DFT results

Crystal & Space group & System & Functional & Remark & Result \\
\hline
ordered Cd$_{0.5}$Zn$_{0.5}$S & #115 & neutral $\mathrm{Zn_{S}}$ center, vs. pure elements, 32 atoms/cell & MACE-MPA-0 (machine-learned potential) & - & ΔE$_{f}$ 3.3 eV \\
FeCoNi & #156 & (11$\bar{2}$0) facet, slab thickness = 4.9 Å & DFT (LDA) & - & E$_{vac}$ − E$_{F}$ 4.3 eV \\
BaPbNb2O6 & Fm-3m & neutral Ba interstitial, 30-atom cell, from the pure elements & DFT-r2SCAN & doubtful: it includes the strain energy of another functional's geometry & ΔE$_{f}$ 7.5 eV \\
W3GeSi5 & Imm2 & Ga substituting for Si (next to 5 Si and 5 W), 1 in 15 & DFT-PBE & - & mean density of states in a window of roughly ±0.4 eV centred on E$_{F}$ 0.192 states/eV per atom \\